First-principles data

Crystal & Space group & Case & Method & Remark & Result \\
\hline
hexagonal NbN & P-6m2 & Fe diffusion by exchange with a vacancy, on the N sublattice, in a pair with one N vacancy & r2SCAN & this method missed its lab check & diffusion activation energy at constant vacancy concentration 1.53 eV \\
otherwise adsorbate-free Si(001)-2×1 at +1.5% in-plane strain & - & reaction SiH2Cl* → SiHCl* + H* (decomposition of an adsorbed fragment; the group's H moves to a surface Si atom that is two bonds from its site) at the two atoms of one dimer (Si-SiH2Cl and Si-Cl), 2.44 nm² supercell & RPBE//r2SCAN+rVV10 & not checked against measurements; a bare dimer is flat rather than buckled in some state; on this stretched face a flat dimer may be lower; the reference surface relaxed to a lower form & reaction energy to the product, at the best site found -0.78 eV \\
m-HfO₂ & - & Zr_{Hf}–Cuᵢ pair, charge +2, spin 1/2, about C1 symmetry, nucleus: Zr with 7 O at 2.04 to 2.26 Å, part of the defect, 3.8 Å from the atom with the most spin & r2SCAN on HSE06 geometries & - & atomic spin population (Voronoi partitioning) 0.003 electrons \\
amorphous SiO2 with 4.1 F per nm² & - & etch step (*O)2SiF2 + ClF3(g) → (*O)SiF3 + *OClF2 (ClF3 breaking the Si-O back bond), at the Si that starts bonded to F at 1.56, F at 1.58, O at 1.60 and O at 1.61 Å, whose 1.61 Å bond breaks, 1.45 nm² cell & HSE06-D3(BJ)//r2SCAN+rVV10 with a ωB97M-V cluster correction & r2SCAN+rVV10 missed its lab check on barriers; a lower path may exist; one patch of a glass that a learned potential made; one site of one small amorphous model; the surface is metastable, as it has a lower form & barrier height ΔE‡ above the adsorbed pre-reaction complex 1.06 eV; ΔE‡ measured from the separated reactants 0.68 eV; activation energy of the reverse reaction 0.77 eV; ΔE‡_overall (maximum of E_j − E_i with state j after state i) 1.06 eV \\
Mg/Si co-substituted wurtzite AlN with cation-site fractions of 8.33% Mg and 8.33% Si & - & (0001) layer under equibiaxial strain of +1%, one Al₄₀Mg₄Si₄N₄₈ special quasi-random cell, domain-wall-free polarity inversion through the h-BN-like layered structure & LDA & not checked against measurements & ΔE_sw (switching barrier) 312.2 meV per formula unit; energy of the switched state referenced to the as-built state, dopants staying on the same sites 2.0 meV per formula unit; half the switched polarization along c 131.1 μC/cm² \\
alpha-Ga2O3 & R-3c & C on O's site, charge -1, 1 unpaired electron, no free-carrier scattering, 1e20 defects/cm³, 300 K, relaxation-time approximation & r2SCAN + T-matrix and Boltzmann transport & this method missed its lab check on dopants that give free carriers; the defect's scattering is probably a little low; leaves out scattering by the defect's spin or reorientation; the change in the bonds probably reaches beyond the atoms calculated & phonon frequency at 50% thermal conductivity accumulation 2.5 THz; cutoff phonon mean free path for 50% accumulation of κ_lat 67 nm \\
monoclinic ZrO₂ & P2₁/c & C_{O}–Mg_{Zr} pair, charge +1, spin 1/2, on the O site with 3 Zr at a mean 2.09 Å, about C1 symmetry, nucleus: Mg with 4 O at 1.95 to 2.05 Å and 1 C at 2.10 Å, part of the defect, 2.1 Å from the atom with the most spin & HSE06 & this charge is never the stable one & atomic spin population (Voronoi partitioning) 0.078 electrons; spin-up minus spin-down s occupation in the atom's PAW sphere 0.018 electrons; net p-electron spin within the atom's projector augmented-wave sphere 0.017 electrons; atomic d spin population ρ_d (PAW sphere) 0.007 electrons \\
reaction SiH2I2* → SiHI2* + H* on Si-terminated IrSi(011) (axes b < a < c) precovered with 2.5 CH2CHCH2 per nm² & - & supercell area of 1.57 nm² & rev-vdW-DF2 & this method missed its lab check on clean surfaces' barriers & TS energy vs. gas-phase reactant -0.18 eV \\
the gas-phase ligand exchange MoO(CH3)Cl3 + Al(CH3)3 → MoO(CH3)2Cl2 + Al(CH3)2Cl & - & - & ωB97X-D3(BJ) & - & entropy of activation at 298 K with respect to the free reactants (singlet channel, 1 bar standard state) -205.1 J/(mol K); zero-point energy of the singlet transition state relative to the separated reactants 8.8 kJ mol⁻¹ \\
clean diamond(001)-2×1 & - & neutral P atom on C's site, 1.01 nm² cell & RPBE//r2SCAN+rVV10 & r2SCAN+rVV10 missed its lab check; a carrier lies partly on the slab's underside; its electronic state is in doubt; the reference's carrier lies at the surface, so it depends on that one's depth & energy of the atom in the third layer between the dimer rows relative to the ninth layer -2.39 eV; ΔE_seg (L9 → L4, trough site between dimer rows), <0 favourable -1.67 eV; E_seg, 9th → 4th layer, under a dimer row (negative if favorable) 0.02 eV; E_seg, 9th → 6th layer (negative if favorable) -0.39 eV \\
bare (10-10) face of beta-Si₃N₄ & - & surface N atom (bonded to 3 Si; 2.0 Å below the adsorbate-free surface's top heavy atom) beside reacted ZrCl4 (split into Cl2Zr (on N and Si) and 2 × Cl (on Si)), adsorption density 0.76 nm⁻² & HSE06 ΔSCF on r2SCAN+rVV10 geometries & its lab check passed, but had no case like this; other products may be lower & binding energy E_b of the nitrogen 1s level with respect to the vacuum level of the surface without adsorbates (calibrated to one measured line) 403.78 eV; N 1s BE shift from the substrate signal 0.19 eV \\
polar orthorhombic (Pca21) Hf0.5Zr0.5O2 with Y on 6.25% of the cation sites and W on 3.12% of the cation sites & - & stress-free, one quasi-random Zr15Hf14Y2WO64 cell & r2SCAN+rVV10 & - & effective coordination of Y atoms 6.7; mean bond length of yttrium atoms 2.259 Å; effective coordination of Hf atoms 6.7; mean bond length of hafnium atoms 2.132 Å; effective coordination of Zr atoms 6.7; mean bond length of zirconium atoms 2.145 Å \\
the aqueous cleavage of the Si-O bond of Si(OH)3-OSi(OH)3 (a cluster model of SiO2) by H3PO4 & - & 1 further explicit water, etchant at 1 mol/L, an alternative to the lowest path found, associative path & PBE0-D3(BJ)/SMD//B3LYP-D4 & this method missed its lab check & maximum Gibbs energy rise from the reactants or any minimum to a later transition state at 25 °C 82.7 kJ mol⁻¹ \\
rhombohedral perovskite LaAlO₃ & - & Ca_{La}–Ca_{La} pair, lowest-energy configuration for each charge state & HSE06 & rough, as the host's stress is far from linear; it may have changed its form; not checked against measurements & change in defect formation energy at -2% biaxial strain in the (001) plane for charge state 0 -152 meV \\
otherwise clean Ge(001)-2×1 & - & reaction SiH2Cl* → SiHCl* + H* (decomposition of an adsorbed fragment; the group's H moves to a surface Ge atom that is two bonds from its site, and its Si atom bonds to a surface Ge atom that is two bonds from its site) at the two atoms of one dimer (Ge-SiH2Cl and Sn-Cl), 2.56 nm² cell & RPBE//r2SCAN+rVV10 & not checked against measurements; the reference surface relaxed to a lower form & reaction energy to the product, at the best site found -0.02 eV \\
the aqueous oxidation of the Si-H bond of Si(SiH3)(OH)2-H (a cluster model of silicon) by H2O2 with HCl & - & 3 further explicit waters, etchant at 1 mol/L, its parts already together, multistep oxidation & ωB97M-V/SMD//B3LYP-D4 & this method missed its lab check & electronic energy of the reactant complex relative to the isolated reactants -45.4 kJ mol⁻¹; electronic energy of TS1 (Si–O bond formation and 2 H transfers) relative to the separated reactants 8.6 kJ mol⁻¹; E_el(adduct intermediate) − E_el(separated reactants) -16.3 kJ mol⁻¹; electronic energy of the second transition state relative to the separated reactants (H-O forms, Si-H breaks, O-O breaks and 2 H transfers) 54.9 kJ/mol; electronic energy of the product complex relative to the isolated reactants -509.2 kJ mol⁻¹ \\
a Ge dangling bond (backed by two Si and one Ge) near the interface of SiO2 on relaxed Si0.5Ge0.5(001) & - & 0.5 Å into the Si0.5Ge0.5 from interface 2, total charge 0, reaction: Ge-H → bare Ge + H in a nearby bond & RPBE & one path at one site in one model; the climb out of an intermediate well exceeds this barrier; more than one step, with one saddle converged; the products have a lower arrangement; the same calculation in HSE06 missed its lab check & activation energy of the reverse reaction 0.22 eV \\
O₃ on an otherwise clean Ni(100) surface & - & adsorbed without dissociation, 1.04/nm² & r2SCAN+rVV10 & this method missed its lab check; at best metastable, as a reacted form is lower in r2SCAN+rVV10 & E_ads (negative for stable adsorption) -4.68 eV \\
adsorbed Cl atom on an isolated MoS₂ monolayer (2H polytype) with both in-plane lattice constants expanded by 4% & - & - & HSE06 & a charge is only barely stable; such values missed their lab check & (0/-) thermodynamic transition level above the valence band edge 1.22 eV; (0/-) thermodynamic transition level below the conduction band edge 0.07 eV; (0/-1) transition level referenced to vacuum -4.93 eV \\
ordered Hf₀.₅Zr₀.₅O₂ & Pc & N_{O}–Ti_{Hf} pair, polar orthorhombic phase, Hf and Zr in alternate (001) planes, charge +1, on the O site with 2 Hf at 2.04 to 2.14 Å and 1 Zr at 2.17 Å, atom: N with 1 O at 1.51 Å, 1 Ti at 2.09 Å, 1 Hf at 2.18 Å and 1 Zr at 2.32 Å, part of the defect & HSE06 ΔSCF on r2SCAN geometries & such values missed their lab check & N 1s core-level shift with respect to N_O in the -1 charge state 2.81 eV \\
non-polar orthorhombic (Pbcn) Hf0.5Zr0.5O2 with Ba on 3.12% of the cation sites and W on 3.12% of the cation sites & - & stress-free, one quasi-random Hf15Zr15BaWO64 cell & r2SCAN+rVV10 & not checked against measurements & calculated band gap (counting any defect levels) 3.36 eV \\
Al(C₂H₅)₃* → Al(C₂H₅)₂* + C₂H₅* on I-precovered (5.2 nm⁻²) Al/Sc-terminated Al₃Sc(111) & - & supercell area of 1.16 nm² & RPBE//rev-vdW-DF2 & the saddle has no imaginary mode on a rigid slab; the reactant is unbound in this method, so this means little & activation energy from the adsorbed reactant 0.66 eV \\
zircon-type HfSiO₄ & - & Ti_{Hf}–V_{O} pair, charge +1, spin 1/2, about Cs symmetry, nucleus: Si with 4 O at 1.63 to 1.65 Å, 3.56 Å from the atom with the most spin & HSE06 & the isotropic part lacks core polarization & isotropic hyperfine interaction with the ²⁹Si nucleus -6.53 MHz; b(²⁹Si) (A∥ = a + 2b) -0.62 MHz \\
bare Mo(110) slab & - & C atom (bonded to 3 H and C; one of 4 alike) of intact adsorbed Hf(NEtMe)4, adsorption density 0.65 nm⁻² & RPBE ΔSCF on r2SCAN+rVV10 geometries & its lab check passed, but had no case like this; a charge-transfer final state, so the main line may lie higher & C 1s core-level binding energy relative to E_F (calibrated against one experimental peak) 285.42 eV \\
La₂Si₂O₇ in the amorphous state & - & one He atom, at one cell's bottleneck, in a ring of 3 La, 1 Si and 4 O atoms, centred 1.54 Å from the nearest atom of the undisturbed glass, closest contact He to O 2.30 Å & rev-vdW-DF2 on r2SCAN+rVV10 geometries & not checked against measurements; a learned potential made the glass; bonds of the glass change & gas permeation barrier, taken as the maximum insertion energy along the easiest path through the glass with respect to the free gas 0.95 eV; diffusion activation energy E_D (maximum along the most favourable pathway through the glass, measured from the most stable site) 0.99 eV \\
dissociation of adsorbed CHCF₂ into adsorbed CCF₂ and H on Rh(100) & - & - & harmonic transition-state theory on RPBE//rev-vdW-DF2 & - & log10 k_fwd (s⁻¹) at 200 °C 10.8; log10 k_fwd (s⁻¹) at 300 °C 11.3; log10 k_fwd (s⁻¹) at 400 °C 11.6; log10 of the reverse rate constant in s⁻¹ at 300 °C, per site at unit coverages 6.0 \\
*IrH(PF₃)₄ → *Ir(PF₃)₄ + *H on Ir(111) predosed with phosphorus to 5.0 atoms nm⁻² & - & supercell area of 1.61 nm² & optB88-vdW//rev-vdW-DF2 & this method puts whole depositions too far uphill & ΔE of reaction with adsorbates at infinite separation -0.37 eV \\
NH₃ on Al/Ni-terminated NiAl(110) with 6.4 preadsorbed NH per nm² & - & supercell area of 0.94 nm² & rev-vdW-DF2 & the surface itself rearranges & minimum bond length from adsorbed-species nitrogen to surface aluminum 2.10 Å; length of the N–H bond in the adsorbed state 1.03 Å \\
a-Ga-Zn-O (cation ratio Ga:Zn = 1:5) & - & Ga atom (bonded to 4 O; 3.97 Å from the defect) at interstitial H (charge -1; as a hydroxyl; nearest metals Zn at 2.5 Å, Zn at 2.6 Å, Zn at 2.7 Å, Zn at 2.8 Å and Zn at 2.9 Å) & r2SCAN & such values missed their lab check; a learned potential made the glass; metals trap two of the electrons, and in HSE06 such forms are almost never as stable as charge +1; includes a lasting rearrangement of the glass & C_Q(⁷¹Ga) 20.3 MHz; asymmetry parameter η of the electric field gradient tensor 0.58 \\
In-Ga-Zn oxide (amorphous, 1:4:1 metal atomic ratio) & - & Ga atom (bonded to 4 O; 3.93 Å from the defect) at interstitial H (charge +1; as a hydroxyl; nearest metals Ga at 2.4 Å, Ga at 2.4 Å, Zn at 2.4 Å, Ga at 2.8 Å and Zn at 3.1 Å) & r2SCAN & such values missed their lab check; a learned potential made the glass & C_Q(⁷¹Ga) 15.8 MHz; asymmetry parameter η of the electric field gradient tensor 0.75 \\
Re_4 on clean rutile TiO₂(110) & - & no chemical reaction with the support & HSE06+D3(BJ)//r2SCAN+rVV10 & the same calculation in r2SCAN+rVV10 missed its lab check; rests on an intact structure that is metastable against reacting with the surface; the program warned about an electronic state; depends on the slab's thickness & E(heaped or upright) − E(flat-lying) 0.14 eV \\
hexagonal SiC & P6₃mc & Si knock-on, 4H stacking, struck atom on one of the non-equivalent sites with 4 C first neighbours, 0 K cell of 192 atoms, knock-on direction [1 -0.61 -0.39 0.7], tilted 33° from the vector to a bonded neighbour, Si atom 3.0 Å ahead along the recoil line and 0.7 Å off it, individual trajectory with 81 eV initial kinetic energy & RPBE on r2SCAN geometries & not checked against measurements & trajectory's peak potential energy above that of the defect-free crystal 61.22 eV \\